We ran HISS on an O vacancy holding one H in amorphous InGaZnO4 (cooled at 3 K/ps) (Fermi level at the conduction band minimum, against ½O2 and ½H2) (remark: a learned potential made the glass; not checked against measurements; some of its traps are shallow in r2SCAN, and may ionise in a larger cell) and found that its standard deviation over sites of the formation energy (charge -1) is 0.56 eV.

When a rearranged form of amorphous SiO2 with free OH, after adsorbing 5.5 HF per nm² (1.45 nm² cell) is calculated with r²SCAN+rVV10 (remark: a rebuilt layer, which a real surface needn't reach; from a provisional projection; one patch of a glass that a learned potential made), the mean H-O ICOHP (added H bonded to 1 O) is -9.16 eV and the mean H-O bond order ICOBI (added H bonded to 1 O) is 0.75.